DFT results

Crystal	Case	Method	Remark	Result
Ir(111) (clean surface)	N atom (in C4H12N2Ti; bonded to 2 C and Ti) of the adsorbed product of the step Ti(NMe2)3* → Ti(NMe2)2* + NMe2* (earlier: Ti(NMe2)4 dissociates at its bond to NMe2), adsorbed at an areal density of 0.98/nm²	PBEsol ΔSCF on r²SCAN+rVV10 geometries	not checked against measurements; the product may have lower forms	N 1s BE shift vs. N bonded to 2 C and Ti in Ti(NMe2)4(g) (adsorbate-free surface WF added) 0.44 eV
amorphous InGaZnO_x (In/Ga/Zn molar ratio 3/2/1)	Zn atom (bonded to 4 O; 3.70 Å from the defect) at an O vacancy holding two H (charge 0; as two H on metals; the missing O was bonded to 1 In, 1 Ga and 1 Zn; nearest metals Ga at 1.8 Å, Zn at 1.9 Å, In at 2.2 Å, Ga at 3.2 Å and Ga at 3.5 Å)	r2SCAN	such values missed their lab check; a learned potential made the glass	⁶⁷Zn quadrupole coupling C_Q (eQV_zz/h) -19.1 MHz; asymmetry η_Q of the quadrupole coupling tensor 0.63
monoclinic HfO2	Lu(Hf)-Ta(Hf) associate, charge -1, spin 1/2, about C1 symmetry, nucleus: Hf with 7 O at 2.01 to 2.27 Å, 3.39 Å from the atom with the most spin	PBEsol on HSE06 geometries	-	Voronoi spin population of the atom 0.018 electrons
H-passivated diamond(111), one H on each top C atom	etch step (*C)3CH + HCl(g) → (*C)3CCl + H2(g) (HCl replacing H), in-plane cell area of 0.88 nm²	rev-vdW-DF2//r²SCAN+rVV10	r2SCAN+rVV10 missed its lab check on barriers; the saddle may be that of another motion	activation energy from the adsorbed state 2.66 eV; transition-state energy relative to the separated reactants 2.53 eV; reverse barrier from the adsorbed products 2.05 eV; largest forward energy span between any two states of the reaction profile, including desorption 2.66 eV
4H-SiC	Be(Si)-F(i) associate, lowest-energy configuration for each charge state	DD-r²SCAN	not checked against measurements	minimum principal component of the elastic dipole tensor, charge state -1, Fermi level at the valence band maximum (positive for expansion) 1.2 eV; median eigenvalue of P_ij for q = -1 and E_F = E_v (positive = lattice expansion) 3.7 eV; maximum principal elastic dipole, charge -1, E_F − E_VBM = 0 (positive for expansion) 30.7 eV
an O vacancy with added H near the interface of amorphous ZrO2 on amorphous Al2O3	5.4 Å into the amorphous ZrO2 from interface 1	HISS	one site in one model; shallow levels aren't counted; the passivant doesn't stay bonded at the defect; includes a wider rearrangement of the stack; its depth differs with its charge	q(E_F = E_VBM), a-ZrO2 3 e; most stable charge state when E_F lies at the CBM of a-ZrO2 -1 e
zinc-blende ZnS(110) with one H2S per top-layer Zn, one third dissociated into SH and H	etch step *Zn + *SH + HI(g) → *Zn-I + H2S(g) (HI turning SH into H2S), cell area 1.22 nm²	RPBE//r²SCAN+rVV10	not checked against measurements; a higher saddle may lie on the way; no saddle was found	E_a from the initial state of the path 0.40 eV
amorphous InGaZnO_x (In/Ga/Zn molar ratio 2/1/3)	O atom (bonded to 2 In and 2 Zn at 1.91 to 2.19 Å), defect-free, melt-quenched sample 5	HSE06 on r²SCAN geometries	such values missed their lab check; a learned potential made the glass	electric quadrupole coupling constant C_Q of the O-17 nucleus -3.01 MHz
reaction Zr(cyclo[CCHCHCHCH])* → Zr* + cyclo[CCHCHCHCH]* on Al-terminated D023-ZrAl3(110)	-	optB88-vdW//rev-vdW-DF2	the same calculation in rev-vdW-DF2 missed its lab check	activation energy (E_a) relative to the adsorbed reactant state 2.25 eV
AlN	C(N)-C(N) associate, charge +1, spin 1/2, about Cs symmetry, nucleus: Al with 4 N at 1.88 to 1.90 Å, 4.92 Å from the atom with the most spin, mean of 2 alike	DD-PBE0 on HSE06 geometries	this charge is never the stable one	²⁷Al quadrupolar coupling constant 1.71 MHz; Voronoi spin population of the atom 0.003 electrons
bare, unpassivated (0001) surface of the α polymorph of Al2O3	F atom (bonded to Ta, and to Al of the surface; one of 3 alike) of intact adsorbed TaF5, adsorbed at an areal density of 0.73/nm²	r²SCAN on r²SCAN+rVV10 geometries	-	net Bader charge of the fluorine atom in the ground state -0.79 e; Bader charge on F in the core-hole state, including the charge of the hole -0.02 e; adsorbate's uptake of Bader electrons in response to core ionisation (overstates the charge transfer) 0.22; initial-state ΔBE(F 1s) range across like atoms (max − min) 0.36 eV
NH3 attack on a MoO2(OH)-OMoO2OH cluster representing MoO3 with Mo–O bond rupture in aqueous medium	3 extra explicit H2O, [etchant] = 1 M, incoming ligand coordinates to the metal first	PBE0-D3(BJ)/SMD//B3LYP-D4	this method missed its lab check; B3LYP-D4 and ωB97M-V disagree, so the saddle may be misplaced; the metal has fewer neighbors than in many solids, so may react far more easily than its film; the metal may hold too few waters; ωB97M-V's barriers on metals are below measured ones; forms with a further bridge, which can be much lower, were left out	Δ‡G at 25 °C (greatest increase from the reactants or any preceding local minimum) 90.9 kJ mol⁻¹; log10 of the per-bond transition state theory rate in s⁻¹ at 25 °C in 1 M etchant -3.1
bare (101) surface of anatase TiO2	Ti atom (in C9H21O3Ti; bonded to 3 O, and to 2 O of the surface) of the adsorbed product of the step Ti(OiPr)4 → Ti(OiPr)3* + OiPr*, adsorbed at an areal density of 0.86/nm²	r²SCAN ΔSCF on r²SCAN+rVV10 geometries	not checked against measurements; the product may have lower forms; less sure for a transition metal in a compound	core-level Ti 2p3/2 binding-energy shift (relative to Ti bonded to 4 O in gaseous Ti(OiPr)4) 1.04 eV; initial-state part of the Ti 2p3/2 shift (relative to Ti bonded to 4 O in gaseous Ti(OiPr)4) 2.40 eV; final-state (screening) part of the Ti 2p3/2 shift (relative to Ti bonded to 4 O in gaseous Ti(OiPr)4) -1.36 eV
H2SO5-induced Ge–Ge bond oxidation in a GeH(OH)2-GeH3 cluster modeling elemental Ge under aqueous conditions	explicit solvation +3 H2O, 1 M etchant, components pre-bound, alternative to the lowest path located, stepwise oxidation	LC-ωPBE-D3(BJ)/SMD//B3LYP-D4	this method missed its lab check; ωB97M-V's barriers for Ge and SiGe are far above those from measured etch rates	Δ‡G at 25 °C (greatest increase from the reactants or any preceding local minimum) 123.3 kJ mol⁻¹
CHCHCHCHCC* + O* → CCHCHCHCC* + OH* on Rh(100)	-	r²SCAN+rVV10//rev-vdW-DF2	not checked against measurements	ΔE_r (each adsorbed species calculated separately) -0.07 eV
hydrogen interstitial defect in amorphous In-Ga-Zn oxide of metal composition In:Ga:Zn = 3:1:2	independent structural model 3 with 168 atoms	HSE06 + transition-state theory with r²SCAN prefactors	a learned potential made the glass; the activation energy is too high, to judge by measurements; corrected for the glass's own relaxation	E_a(D) of the defect (q = +1, 100–400 °C) 1.27 eV; log₁₀(D₀ / cm² s⁻¹) for charge state +1, 100–400 °C -1.1